Simulation summary

alpha-SmB3O6, gap: HSE06, wavelength: 589, thickness: 500 by r2SCAN with independent particles and HSE06's gap -> spread of the absorption onset energy E_onset between polarisations 0.45 eV, optical absorption coefficient α at 589 nm 0.00 per μm, theoretical maximum solar cell efficiency for a film 500 nm thick 0.0 %, high-frequency dielectric constant ε∞ in the independent-particle approximation 3.00, reciprocal dispersive power 70.8